First-principles data

We ran DFT-PBEsol on ordered Mg0.5Cd0.5S (Cm) and found that its atomic volume is 23.6 Å^3/atom.